DFT results

r2SCAN+D3(BJ) gives TaPt2S3Se3 in #8 a lattice constant a of 12.91 Å, a lattice constant b of 3.555 Å, a lattice constant c of 8.380 Å, a density of 8.103 g/cm³, a mean distance to the nearest neighbour of 2.425 Å and a β of the conventional cell of 105.6 °.
r²SCAN gives Ir substituting for Ni in BaCo3NiO8 in R-3m (1 in 4) a lattice constant a of 5.636 Å, a lattice constant c of 18.70 Å, a mean distance from the doped site to its 6 nearest neighbours of 1.973 Å and a change in volume per atom of 1.778 %.